Relaxed structures from a DFT study of the gas-phase silylation Mo(CH2CHCH2)4 + Si2H6 → Mo(CH2CHCH2)3(SiH3) + SiH3CH2CHCH2

They can include metastable forms and fragments. Learned potentials proposed many of the starting structures.

A free molecule (9 C, 18 H, 1 Mo and 1 Si atoms, singlet), relaxed in ωB97X-D3(BJ):
29
pbc="F F F"
Mo -0.118 0.254 0.009
C 1.553 0.941 1.424
H 1.858 1.881 0.942
H 2.385 0.331 1.779
C 0.344 0.933 2.157
H 0.202 0.208 2.964
C -0.753 1.65 1.652
H -0.549 2.585 1.11
H -1.729 1.603 2.138
C 0.355 -1.988 -0.075
H 1.328 -2.446 0.132
H -0.126 -2.363 -0.984
C -0.447 -1.668 1.05
H -0.034 -1.753 2.058
C -1.712 -1.091 0.794
H -2.314 -1.471 -0.036
H -2.295 -0.733 1.648
C -1.849 1.11 -1.052
H -1.543 2.152 -1.239
H -2.865 1.002 -0.665
C -1.29 0.121 -1.904
H -1.794 -0.825 -2.122
C 0.055 0.331 -2.273
H 0.554 -0.398 -2.912
H 0.393 1.367 -2.429
Si 2.166 -0.368 -0.882
H 2.812 0.896 -1.376
H 3.133 -0.929 0.108
H 2.281 -1.33 -2.016
